Task: estimate the r²SCAN+U result for CaFe5O7 [P21/m].
Answer: splitting between the top valence band and the next same-spin band 0.00 eV

Q: What does r²SCAN+U give for rhombohedral Li₃Co₄O₈ [R3̄m]?
A: The splitting between the top valence band and the next same-spin band is 0.11 eV.

Task: estimate the r²SCAN+U result for monoclinic Li₄CoCr₃O₈ [P2/m].
Answer: splitting between the top valence band and the next same-spin band 0.06 eV

Task: estimate the r²SCAN+U result for trigonal LaNiNpO₆ [P3̄1c].
Answer: splitting between the top valence band and the next same-spin band 0.09 eV

Task: estimate the r²SCAN+U result for monoclinic Mn₃Fe₃(PO₄)₄ [P2₁].
Answer: splitting between the top valence band and the next same-spin band 0.00 eV and depth of the opposite-spin valence-band top below the VBM 0.03 eV

Q: What does r²SCAN+U give for V3(PO4)2 [P21/c]?
A: The splitting between the top valence band and the next same-spin band is 0.00 eV.

Q: What does r²SCAN+U give for trigonal LaCrReO₆ [P3̄1c]?
A: The splitting between the top valence band and the next same-spin band is 0.00 eV.

Q: What does r²SCAN+rVV10 give for tetragonal C₈H₂₄Ge₄MnN₂S₁₀ [I4̄]?
A: The splitting between the top valence band and the next same-spin band is 0.32 eV.

Task: estimate the r²SCAN+U result for ZnMnO3 [Pnma].
Answer: splitting between the top valence band and the next same-spin band 0.04 eV

Q: What does DFT (r2SCAN) give for cubic Ra₂ScPuO₆ [Fm3̄m]?
A: The splitting between the top valence band and the next same-spin band is 0.01 eV.

Task: estimate the DFT (r2SCAN) result for monoclinic AgV₂O₆ [C2/c].
Answer: splitting between the top valence band and the next same-spin band 0.25 eV

Task: estimate the r²SCAN+U result for triclinic Ca₂TaVO₆ [P1̄].
Answer: splitting between the top valence band and the next same-spin band 0.03 eV

Task: estimate the r²SCAN+rVV10 result for TlRuH2F8 [C2/m].
Answer: splitting between the top valence band and the next same-spin band 0.24 eV

Q: What does r²SCAN+U+rVV10 give for monoclinic (VO)₂(SeO₃)₂·5H₂O [C2/c]?
A: The splitting between the top valence band and the next same-spin band is 0.01 eV.

Task: estimate the r²SCAN+U result for trigonal BaCaVF₆ [P3̄1c].
Answer: splitting between the top valence band and the next same-spin band 0.00 eV

Task: estimate the DFT (r2SCAN) result for hexagonal Ba₂BiRuO₆ [P6₃/mmc].
Answer: splitting between the top valence band and the next same-spin band 0.00 eV

Q: What does r²SCAN+rVV10 give for monoclinic CeSeCl [P2₁/c]?
A: The splitting between the top valence band and the next same-spin band is 0.00 eV and the depth of the opposite-spin valence-band top below the VBM is 1.08 eV.

Q: What does r²SCAN+U give for monoclinic La₂CoSnO₆ [P2₁/c]?
A: The splitting between the top valence band and the next same-spin band is 0.01 eV.

Q: What does r²SCAN+rVV10 give for monoclinic K₂Au₂UTe₄ [C2/m]?
A: The splitting between the top valence band and the next same-spin band is 0.06 eV.

Q: What does r²SCAN+rVV10 give for triclinic C₂₀H₂₀CoN₆O₁₀ [P1̄]?
A: The splitting between the top valence band and the next same-spin band is 0.07 eV and the depth of the opposite-spin valence-band top below the VBM is 0.38 eV.

Task: estimate the r²SCAN+U+rVV10 result for monoclinic KAgCoCl₆ [C2].
Answer: splitting between the top valence band and the next same-spin band 0.00 eV

Q: What does DFT (r2SCAN) give for triclinic Tc₂O₃F₂ [P1̄]?
A: The splitting between the top valence band and the next same-spin band is 0.00 eV.

Task: estimate the r²SCAN+U result for rhombohedral Ni₇(TeO₃)₆Cl₂ [R3̄].
Answer: splitting between the top valence band and the next same-spin band 0.05 eV

Task: estimate the DFT (r2SCAN) result for tetragonal Ra₂CuPoO₆ [I4/mmm].
Answer: splitting between the top valence band and the next same-spin band 0.16 eV